Calculated properties

Formula & Symmetry & Case & Functional & Remark & Result \\
\hline
tungsten disilicide (WSi2) & I4/mmm, No. 139 & off-center P on the W site & r2SCAN & not checked against measurements & defect formation energy relative to the lowest-energy P site at the W-rich limit where a native defect becomes spontaneous 8.87 eV; defect formation energy relative to the lowest-energy P site at the Si-rich limit where a native defect becomes spontaneous 0.61 eV; formation energy relative to the most stable P site, at the midpoint of the chemical potential range 4.74 eV \\
Ni2Si & Pnma & P on Ni's site, the 4c Ni site whose nearest neighbor is Si at 2.29 Å & r2SCAN & not checked against measurements & defect formation energy relative to the lowest-energy P site at the Ni-rich limit where a native defect becomes spontaneous 4.09 eV; defect formation energy relative to the lowest-energy P site at the Si-rich limit where a native defect becomes spontaneous 0.74 eV; formation energy relative to the most stable P site, at the midpoint of the chemical potential range 2.42 eV \\
titanium disilicide (TiSi2) & Fddd, No. 70 & off-center P on the Ti site, a shortest, b intermediate, c longest & r2SCAN & not checked against measurements & defect formation energy relative to the lowest-energy P site at the Ti-rich limit where a native defect becomes spontaneous 5.86 eV; defect formation energy relative to the lowest-energy P site at the Si-rich limit where a native defect becomes spontaneous 0.38 eV; formation energy relative to the most stable P site, at the midpoint of the chemical potential range 3.12 eV \\
molybdenum disilicide (MoSi2) & I4/mmm, No. 139 & P substitutional on Si (PSi) & PBEsol & not checked against measurements & defect formation energy relative to the lowest-energy P site at the Mo-rich limit where a native defect becomes spontaneous 0.00 eV; defect formation energy relative to the lowest-energy P site at the Si-rich limit where a native defect becomes spontaneous 0.00 eV; formation energy relative to the most stable P site, at the midpoint of the chemical potential range 0.00 eV \\
niobium disilicide (NbSi2) & P6222, No. 180 & P substitutional on Si (PSi) & PBEsol & not checked against measurements & defect formation energy relative to the lowest-energy P site at the Nb-rich limit where a native defect becomes spontaneous 0.00 eV; defect formation energy relative to the lowest-energy P site at the Si-rich limit where a native defect becomes spontaneous 0.00 eV; formation energy relative to the most stable P site, at the midpoint of the chemical potential range 0.00 eV \\
ZrSi2 & Cmcm & off-center P on Zr's site & RPBE & not checked against measurements & defect formation energy relative to the lowest-energy P site at the Zr-rich limit where a native defect becomes spontaneous 4.42 eV; defect formation energy relative to the lowest-energy P site at the Si-rich limit where a native defect becomes spontaneous 0.00 eV; formation energy relative to the most stable P site, at the midpoint of the chemical potential range 2.21 eV \\
scandium trialuminide (Al3Sc) & Pm-3m, No. 221 & P interstitial defect (P_i) & r2SCAN & not checked against measurements; a host atom left its site as it relaxed; may not be converged with the cell's size & defect formation energy relative to the lowest-energy P site at the Al-rich limit where a native defect becomes spontaneous 1.30 eV; defect formation energy relative to the lowest-energy P site at the Sc-rich limit where a native defect becomes spontaneous 2.17 eV; formation energy relative to the most stable P site, at the midpoint of the chemical potential range 1.73 eV \\
titanium monosilicide (TiSi) & Pnma, No. 62 & off-center P on the Ti site & RPBE & not checked against measurements & defect formation energy relative to the lowest-energy P site at the Ti-rich limit where a native defect becomes spontaneous 6.37 eV; defect formation energy relative to the lowest-energy P site at the Si-rich limit where a native defect becomes spontaneous 0.00 eV; formation energy relative to the most stable P site, at the midpoint of the chemical potential range 3.18 eV \\
niobium (Nb) & Im-3m, No. 229 & substitutional P impurity (PNb) & PBEsol & not checked against measurements & ΔEf relative to the most stable P site 0.00 eV \\